Calculated properties

MoOCl4 adsorbed on hydroxylated α-Al2O3(0001), with 15.3 bridging OH per nm², coverage 0.73 per nm², intact by ωB97M-V//r²SCAN+rVV10 (remark: not checked against measurements; a bond of the surface opens) → adsorption energy, defined as E(adsorbate/surface) − E(surface) − E(free adsorbate) -0.81 eV
amorphous multicomponent oxide with In, Ga and Zn cations in a mole ratio of 2:1:1, O atom (bonded to 2 In, 1 Ga and 1 Zn at 1.88 to 2.40 Å), no defects, quench #1 by DFT (r2SCAN) (remark: such values missed their lab check; a learned potential made the glass) → ¹⁷O quadrupole coupling constant (C_Q) 3.46 MHz, EFG asymmetry parameter η 0.68
amorphous Ga-Zn-O with Ga:Zn = 1:2, O atom (bonded to 1 Ga and 3 Zn; 3.63 Å from the defect) at an O vacancy holding one H (charge -1; as H on metal; the missing O was bonded to 4 Zn; nearest metals Zn at 1.6 Å, Zn at 1.8 Å, Zn at 1.9 Å, Zn at 2.1 Å and Zn at 2.9 Å) by HSE06 on r²SCAN geometries (remark: such values missed their lab check; a learned potential made the glass; it may ionize in a larger cell; metals trap two of the electrons, and in HSE06 such forms are almost never as stable as charge +1) → ¹⁷O quadrupole coupling constant (C_Q) 1.93 MHz
one Fe atom on free-standing monolayer 1T-SnS2 with one S vacancy in the upper face, where it lands from above by r²SCAN+rVV10 → Q_B(Fe) 0.62 e, Hirshfeld spin moment of Fe 2.59 Bohr magnetons, total magnetization 2 Bohr magnetons, shortest iron–sulfur distance 2.21 Å, shortest iron–tin distance 2.52 Å
vacancy-compensated La-doped Pca2₁ Hf0.5Zr0.5O2, La on 6.25% of cation sites and vacancies on 1.56% of O sites, (001) layer strained biaxially by 0%, random alloy modelled by a single Hf15Zr15La2O63 SQS, no domain walls, long axis as 1 and polarization direction as 3, fluorite taken as the nonpolar reference by DFT-LDA (remark: not checked against measurements) → stiffness coefficient C44 86 GPa, stiffness coefficient C55 84 GPa, stiffness coefficient C66 117 GPa
α-quartz SiO2 in P3221, Ge replacing Si (GeSi), ground-state structure at each charge state q by DD-r²SCAN (remark: not checked against measurements) → lowest principal elastic dipole moment at charge 0 (positive sign: defect expands the lattice) -0.3 eV, middle principal value of the elastic dipole tensor P_ij at q = 0 (positive = expands the crystal) 0.4 eV, maximum eigenvalue of the elastic dipole tensor P_ij for q = 0 (positive = expansive) 1.7 eV
the gas-phase silylation YCl3 + Si2H6 → Y(SiH3)Cl2 + SiH3Cl by ωB97X-D3(BJ) → distance between the newly bonded Y and Si atoms in the first product 2.86 Å, Mayer bond order of the new Y-Si bond in the first product 0.88, Hirshfeld atomic charge of yttrium in product 1 0.83 e, length of the newly formed Si–Cl bond in the second product 2.05 Å, MBO(Si–Cl) for the new bond in the second product 1.13, Hirshfeld charge of the silicon atom in the second product 0.34 e
amorphous multicomponent oxide with In, Ga and Zn cations in a mole ratio of 4:1:1, O atom (bonded to 4 In; 3.60 Å from the defect) at an O vacancy (charge 0; the missing O was bonded to 1 In and 2 Ga; nearest metals Ga at 1.4 Å, In at 1.9 Å, Ga at 2.0 Å, In at 3.5 Å and In at 3.6 Å) by DFT (r2SCAN) (remark: such values missed their lab check; a learned potential made the glass; the sign means little, as η is near 1) → ¹⁷O quadrupole coupling constant (C_Q) 1.64 MHz, EFG asymmetry parameter η 0.93
r-TiO2 (rutile phase), (100) film strained 50% of the way to the lattice of MoO2, space group Pnnm, the ideal rutile cell's axes, single domain at 0 K and fixed strain by DFT-LDA (remark: the same calculation in r2SCAN+rVV10 missed its lab check; undoped rutile TiO2 comes out much too soft) → average static dielectric constant 181, static dielectric constant perpendicular to the film 132, zero-frequency relative permittivity along a 132, static dielectric constant along b 198, ε_c(0) 212
Si(100) (2×1) dimer surface, one NH2 and one H per dimer, NH2 on the same-side atom of successive dimers, reaction N-H* + InMe3 → N-InMe2* + CH4 (first ligand exchange), cell cross-section 1.18 nm² parallel to the surface by RPBE//r²SCAN+rVV10 (remark: not checked against measurements) → adsorption energy of the reactant before it reacts (negative values mean binding) 0.02 eV, reaction energy ΔE, separated reactants → separated products -0.83 eV, reaction energy from separated reactants to adsorbed products, before desorption -0.76 eV, E_des of the gaseous product -0.07 eV
clean monoclinic HfO2(-111) slab, Br atom (bonded to Hf of the surface) of reacted HBr (split into Br (on Hf) and H (on O)), coverage 0.76 × 10¹⁴ cm⁻² by HSE06 ΔSCF on r²SCAN+rVV10 geometries (remark: its lab check passed, but had no case like this; other products may be lower) → Br 3d5/2 binding energy (referenced to the vacuum level of the adsorbate-free surface, calibrated to one measured line) 73.71 eV
hydrogen-free a-SiOC containing 9 at.% carbon (Si42C10O64 cell), one NH3 molecule by r²SCAN on r²SCAN+rVV10 geometries (remark: not checked against measurements; the glass is a bond-switching model; for the intact gas, which may also react with the glass; in some cells a lower path may be missing) → energy barrier for permeation from the gas phase to the highest saddle point on the most favourable path through the glass, median across 5 simulation cells 0.47 eV, median diffusion barrier over 5 cells (highest point on the lowest-barrier path through the glass, relative to the lowest-energy site) 1.55 eV
a single P adatom on Cu(100) by RPBE (remark: not checked against measurements) → E_ads (vs. isolated atom, negative = bound) -4.046 eV
substitutional N on the Se site in freestanding 1T-SnSe2 monolayer by r²SCAN+rVV10 (remark: such values missed their lab check) → (1−/0) charge transition level above the VBM 0.76 eV, (1−/0) charge transition level below the CBM 0.34 eV, vacuum-referenced (0/-1) charge transition level -5.57 eV
CaF2-type CoSi2, S replacing Co (SCo) by DFT (r2SCAN) (remark: not checked against measurements) → diagonal component of the isotropic elastic dipole tensor, P_11 = P_22 = P_33 (positive for lattice expansion) 11.1 eV
2×1-reconstructed (100) face of germanium with each row consisting of identically oriented OH–Ge–Ge–H dimers, band of the antisymmetric deformation of CH3 bonded to N (12 modes per cell) at the reacting site after the step O-H* + Hf(NMe2)4 → O-Hf(NMe2)3* + HNMe2, cell covering 1.3 square nanometres by rev-vdW-DF2 (remark: the product may have lower forms) → intensity-weighted average harmonic wavenumber 1436 cm^-1
bare Rh(111) slab, surface Rh atom (bonded to 9 Rh, and to O of the adsorbate; 0.1 Å above the adsorbate-free surface's top heavy atom; one of 2 alike) beside intact adsorbed RuO4, coverage 1.01 × 10¹⁴ cm⁻² by r²SCAN on r²SCAN+rVV10 geometries (remark: partly dissociated, with a bond stretched by over 18%; at best metastable, as a reacted form is lower) → atoms-in-molecules (AIM) charge on Rh in the ground state 0.20 e, QTAIM charge of Rh in the presence of the core hole, including the hole's charge 0.05 e
amorphous multicomponent oxide with In, Ga and Zn cations in a mole ratio of 5:1:3, Ga atom (bonded to 4 O; 2.44 Å from the defect) at interstitial H (charge +1; as a hydroxyl; nearest metals Ga at 2.4 Å, Zn at 2.5 Å, Zn at 2.6 Å, Zn at 3.1 Å and Ga at 3.2 Å) by HSE06 on r²SCAN geometries (remark: such values missed their lab check; a learned potential made the glass; includes a lasting rearrangement of the glass) → NQCC C_Q for Ga-71 12.8 MHz
Hf5Pd9P7 in Amm2, r2SCAN-relaxed structure, a < c < b by r²SCAN with spin–orbit coupling → areal ballistic conductance for transport normal to the (111) plane 0.149 ×10¹⁵ S/m²
an O vacancy near the interface of amorphous Al2O3 on amorphous In3GaZn2O8, 2.2 Å into the amorphous Al2O3 from interface 1, total charge +2, reaction: H in the O vacancy + H on a nearby anion → the vacancy + H2 by r²SCAN + harmonic transition-state theory (remark: one path at one site in one model; only H's modes are counted, with one too many at the saddle; no tunnelling; not checked against measurements) → kinetic isotope effect on the reverse rate constant, k_H/k_D, at 125 °C 1.4, kinetic isotope effect on the reverse rate constant, k_H/k_D, at 400 °C 1.3
bare TiN(100) versus amorphous SiO2 with 4.1 OH per nm², initial uptake of bis(tert-butylimido)bis(dimethylamido)molybdenum after the inhibitor acetic acid (100 Pa; a layer with a one-molecule gap in each cell wherever it stays), partial pressure of the precursor: 10 Pa by transition-state theory on rev-vdW-DF2//r²SCAN+rVV10 (no better than guessing on published processes) (remark: this method missed its lab check on sticking probabilities; first steps on ideal surfaces, not a film's selectivity; one patch of a glass that a learned potential made; the limits are for a further step that takes 1 s or no time; the slab has a lower form; this approach missed its lab check on selectivity; uptake on SiO2 is rough; uptake on TiN(100) may be too low) → lower limit of log10 of the uptake rate on TiN(100) over that on SiO2 at 150 °C -27.9, upper limit of log10 of the uptake rate on TiN(100) over that on SiO2 at 150 °C -26.1
4H-SiC in P63mc, vacancy of C next to a vacancy of Si, 4H polytype, charge 0, spin 1, on the hexagonal site of Si and the quasi-cubic site of C, about Cs symmetry, nucleus: Si with 4 C at 1.83 to 1.91 Å, 1.83 Å from the atom with the most spin, mean of 2 alike, the highest in isotropic coupling's size of 3 such by PBEsol on HSE06 geometries (remark: the ground state is unsure) → Voronoi spin population of the atom 0.011 electrons
monoclinic HfO2(001) between Ti3AlC(001) electrodes, O atom (bonded to 3 Hf at 1.99 to 2.12 Å; 3.0 Å from the defect's centre; 4.3 Å into the monoclinic HfO2(001) from the electrode's outer plane) at Al on Hf's site (2.8 Å into the monoclinic HfO2(001) from the electrode's outer plane) in a stack by PBEsol ΔSCF on r²SCAN geometries (remark: atoms' shifts narrowly missed their lab check; one small model of the interface; the stack's own moments are left out; the oxide's binding energies are probably too high) → O 1s binding energy relative to the Fermi level, calibrated to one measured line 531.33 eV
H(ads) on bare NiO(100), atomic adsorption, coverage of 0.73 × 10¹⁴ cm⁻² by r²SCAN+rVV10 (remark: no Hubbard U) → energy cost of deforming the surface to its adsorbed geometry 0.04 eV, adsorbate-surface interaction energy E_int at the adsorbed geometry -1.62 eV, ΔE_c,nl on adsorption (nonlocal dispersion term) -0.04 eV, ΔZPVE upon adsorption 0.21 eV, maximum adsorbate vibrational wavenumber (harmonic approximation) 1992 cm^-1
Al in Fm-3m, isolated 0.23 nm thick (111) slab, 1-atomic-layer slab, [10-1] transport direction, 300 K by RPBE on rescaled r²SCAN geometries (remark: not checked against measurements) → ballistic conductance per unit width at E − E_F = -0.2 eV 6.07 G₀/nm, ballistic conductance per unit width at E − E_F = -0.1 eV 6.30 G₀/nm, ballistic conductance per unit width at E − E_F = +0.1 eV 6.30 G₀/nm, ballistic conductance per unit width at E − E_F = +0.2 eV 6.13 G₀/nm
Si2CN4 in Aea2, interstitial As by hybrid DFT (HSE06) (remark: a lower state may be missing; the host's gap may be too narrow; this method missed its lab check) → (1−/0) charge transition level above the VBM 2.95 eV, (1−/0) charge transition level below the CBM 2.86 eV
amorphous In-Zn oxide (In:Zn = 1:3), H atom (neighbours Zn at 1.59 Å (which has 3 O), Zn at 1.72 Å (4 O); nearest O at 2.71 and 2.73 Å; H at 2.17 Å) at an O vacancy holding two H (charge 0; as two H on metals; the missing O was bonded to 2 In and 2 Zn; nearest metals Zn at 1.9 Å, Zn at 2.3 Å, In at 2.4 Å, In at 2.6 Å and Zn at 2.7 Å) by HSE06 on r²SCAN geometries (remark: such values missed their lab check, which had only other elements; a learned potential made the glass; includes a lasting rearrangement of the glass; the sign means little, as η is near 1) → C_Q(²H) 0.052 MHz, EFG asymmetry parameter η 0.96
(100) surface of Si0.5Ge0.5 in the 2×1 reconstruction with one H at each end of every dimer, etch step (*Si)2SiF2 + HF(g) + H2O(g) → (*Si)SiF3 + *SiH + H2O(g) (HF breaking the Si-Si back bond, with H2O as the proton's relay; once the site has reacted with 1 HF), Si site with initial bond lengths Si–F 1.60 and 1.61 Å, Si–Si 2.34 and 2.35 Å, cleavage of the 2.35 Å bond, 1.22 nm² surface cell by HSE06-D3(BJ)//r²SCAN+rVV10 with a ωB97M-V cluster correction (remark: not checked against measurements; one random arrangement of the alloy) → E(slab with both reactants co-adsorbed) − E(slab) − ΣE(isolated molecules) -0.75 eV, overall reaction energy (isolated reactants to isolated products) -1.32 eV, reaction energy from separated reactants to adsorbed products -1.44 eV, desorption energy of the gas-phase product 0.12 eV
face-centered cubic Ir, substitutional Ge (GeIr) by DFT (r2SCAN) (remark: the same calculation in PBEsol missed its lab check) → diagonal component of the isotropic elastic dipole tensor, P_11 = P_22 = P_33 (positive for lattice expansion) 0.6 eV
HfO2 in the polar orthorhombic phase (space group Pca2_1, No. 29) with uncompensated V_O on 4.69% of O sites, Hf32O61 supercell, zero stress by DFT-LDA (remark: not checked against measurements) → bulk modulus (Voigt–Reuss–Hill average) 218 GPa, arithmetic mean of the Voigt and Reuss shear moduli 115 GPa
gas-phase ion-pair formation e⁻ + Rh(NMe2)3 → Rh(NMe2)2⁺ + NMe2⁻ + e⁻ by PBE0-D3(BJ)//ωB97X-D3(BJ) (remark: not checked against measurements; the double hybrid and the other functionals disagree; a ground state's spin is unsure) → 0 K thermochemical threshold energy 8.59 eV
amorphous Si2N2O with 1.7 NH2, 3.4 OH and 3.4 NH per nm², band of the O-H stretch of OH bonded to Si (the higher in wavenumber of 2 such; one mode per cell), 1.2 nm² cell by DFT (PBEsol) (remark: one small patch, and a learned potential made the glass) → average length of the stretching bonds 0.973 Å